Computed values

Q: What does HSE06@PBE give for trigonal Hf2ZrSe6 (P-3m1, No. 164) ((0001)-plane biaxial strain: +0.8%)?
A: The theoretical direct band gap is 1.981 eV.

Q: What does HSE06@PBE give for InGa3Se3S (P3m1) (at 6 GPa)?
A: The theoretical direct band gap is 1.531 eV.

Task: estimate the HSE06 result for tetragonal CaNb2O6 (calcium metaniobate) (P42/mnm, No. 136).
Answer: theoretical direct band gap 3.327 eV

Q: What does GW (G₀W₀@LDA) give for trigonal YScAlN3 (P3m1, No. 156)?
A: The theoretical direct band gap is 2.489 eV.